Task: estimate the DFT (PBEsol) result for monoclinic ordered Hf2.5Ti1.5Mo3 [Pm].
Answer: computed energy gap 0.00 eV

Q: What does DFT (PBEsol) give for orthorhombic SnAuCuAg [Pmmm]?
A: The density of states N(E) averaged over approximately E_F ± 0.2 eV is 0.298 states/eV per atom.